Calculated properties

* clean W(110) surface, reaction Mo(MeCp)(CO)2(NO) → Mo(MeCp)(CO)(NO)* + CO* (Mo(MeCp)(CO)2(NO) = dicarbonyl(methylcyclopentadienyl)(nitrosyl)molybdenum) at a full inhibitor layer of acetylacetone (enol) (bound by Hacac → C5H7O2* + ½ H2; 2.7 per nm²), 1.48 nm² supercell: rev-vdW-DF2//r2SCAN+rVV10 (remark: not checked against measurements; the top may be a constrained point on the way into the layer) E_TS − E(separated reactants) 1.96 eV, E_TS(inhibited) − E_TS(uninhibited), each at its best site 7.75 eV
* clean Ru(0001) surface, reaction HfCp2Cl2 → C10H9Cl2Hf* + H* (by C-H scission; HfCp2Cl2 = dichlorobis(cyclopentadienyl)hafnium) at a full inhibitor layer of acetic acid (bound by AcOH → C2H3O2* + ½ H2; 7.6 per nm²), 1.57 nm² supercell: optB88-vdW//r2SCAN+rVV10 (remark: not checked against measurements; a surface atom is drawn up, over an unknown barrier; from a constrained structure, not a true saddle) E_TS − E(separated reactants) 5.22 eV, energy barrier with respect to the adsorbed state 5.82 eV, E_TS(inhibited) − E_TS(uninhibited), each at its best site 6.60 eV
* a-Si₃N₄ surface bearing 4.3 NH₂ groups and 4.3 NH groups per nm², reaction [CHO2]* + HfCl4 → Cl* + [CHO2]HfCl3 at a full inhibitor layer of HCOOH (bound by HCOOH + NH2* → CHO2* + NH3; 4.3 per nm²), 1.16 nm² supercell: rev-vdW-DF2//r2SCAN+rVV10 (remark: not checked against measurements; its edge-sharing tetrahedra may be unusually reactive; one patch of a glass that a learned potential made; the slab has a lower form) E_TS − E(separated reactants) 0.60 eV, energy barrier with respect to the adsorbed state 1.96 eV, final-state energy with products adsorbed, relative to reactants at infinite separation -0.59 eV, energy of the separated products relative to the separated reactants 0.19 eV
* clean monoclinic HfO₂(1̄11), reaction HfCp(NMe2)3 → Hf(C5H5)(NMe2)2* + NMe2* (dissociative adsorption), 1.31 nm² surface cell: r2SCAN+rVV10 (remark: this method missed its lab check on barriers; a higher saddle may lie on the way; the saddle covers only a later part of the step; the saddle may be that of another motion) saddle-point energy relative to the separated reactants -2.03 eV, reverse reaction barrier 0.91 eV
* clean TiN(100), reaction [C2H6N]* + RuCp2 → C5H5* + [C2H6N]Ru(C5H5) (RuCp2 = bis(cyclopentadienyl)ruthenium) at a full inhibitor layer of bis(dimethylamino)dimethylsilane (bound by SiMe2(NMe2)2 → SiC4H12N* + C2H6N*; 1.1 per nm²), less one molecule per cell,, 1.78 nm² supercell: optB88-vdW//r2SCAN+rVV10 (remark: not checked against measurements; from a constrained structure, not a true saddle) E_TS − E(separated reactants) 3.34 eV, energy barrier with respect to the adsorbed state 4.23 eV
* amorphous SiO₂ with a methylated surface, used as a model of SiOCH, having 2.8 Si-CH₃ and 1.4 OH per square nanometer, reaction O-H* + Hf(NMe2)4 → O-Hf(NMe2)3* + HNMe2 (Hf(NMe2)4 = tetrakis(dimethylamido)hafnium) at a full inhibitor layer of bis(dimethylamino)dimethylsilane (bound by SiMe2(NMe2)2 + H* → SiC4H12N* + C2H7N; 0.7 per nm²), 1.45 nm² supercell: HSE06-D3(BJ)//r2SCAN+rVV10 (remark: not checked against measurements; one patch of a glass that a learned potential made; the slab may have a lower form; the top may be a constrained point on the way into the layer) E_TS − E(separated reactants) -0.40 eV
* amorphous Al₂O₃ film surface with an areal OH density of 7.2/nm², reaction O-H* + MoOCl4 → O-MoOCl3* + HCl at a full inhibitor layer of acetic acid (bound by AcOH + OH* → C2H3O2* + H2O; 5.4 per nm²), 1.11 nm² supercell: rev-vdW-DF2//r2SCAN+rVV10 (remark: not checked against measurements; one patch of a glass that a learned potential made; the reference layer relaxed to a lower form; the slab has a lower form) E_TS − E(separated reactants) 2.19 eV, energy barrier with respect to the adsorbed state 2.89 eV, E_TS(inhibited) − E_TS(uninhibited), each at its best site 3.18 eV, final-state energy with products adsorbed, relative to reactants at infinite separation 0.85 eV, energy of the separated products relative to the separated reactants 1.17 eV
* bare Mo(110), reaction Mo(CO)6 → Mo(CO)6* (between the inhibitors) at a full inhibitor layer of C6H6 (bound by C6H6 → C6H5* + ½ H2; 2.6 per nm²), 1.54 nm² cell: r2SCAN+rVV10 (remark: not checked against measurements; the inhibitors move aside, over an unknown barrier; the top may be a constrained point on the way into the layer) E_TS − E(separated reactants) 0.28 eV, energy barrier with respect to the adsorbed state 0.84 eV
* bare Cu(111), reaction Hf(NO3)4 → HfN4O12* (with its ring open) at a full inhibitor layer of acetic acid (bound by AcOH → C2H3O2* + ½ H2; 6.7 per nm²), 1.48 nm² cell: r2SCAN+rVV10 (remark: not checked against measurements; an unconfirmed saddle; the inhibitors move aside, over an unknown barrier) E_TS − E(separated reactants) 0.04 eV, energy barrier with respect to the adsorbed state 0.67 eV
* hydroxylated monoclinic ZrO₂ (1̄11) surface with a bridging OH density of 4.5 nm⁻², reaction O-H* + MoCl5 → O-MoCl4* + HCl at a full inhibitor layer of acetylacetone (enol) (bound by Hacac + OH* → C5H7O2* + H2O; 3.0 per nm²), less one molecule per cell,, 1.33 nm² supercell: optB88-vdW//r2SCAN+rVV10 (remark: not checked against measurements; from a constrained structure, not a true saddle; the reference layer relaxed to a lower form; the top may be a constrained point on the way into the layer) E_TS − E(separated reactants) -0.42 eV, E_TS(inhibited) − E_TS(uninhibited), each at its best site 1.46 eV
* Si₄₀O₄₀N₁₈C₁₀H₁₄ model of amorphous SiOCN with 11 at.% hydrogen, reaction Si-O + H2O → Si-OH + H-O of one molecule with one Si-O bond, one bond selected for low E_TS, r = 1.65 Å, θ(Si–O–Si) = 134°, nearest neighbors of attacked Si: 2 O and 2 N, of leaving O: 2 Si: r2SCAN on r2SCAN+rVV10 geometries (remark: barely checked against measurements; the glass is a bond-switching model; probably about 0.2 eV too low, to judge by coupled cluster on molecules) relative TS energy ΔE_TS (w.r.t. the gas-phase reactant and guest-free glass) 0.43 eV, E_a (from the molecule's lowest state next to the bond) 0.90 eV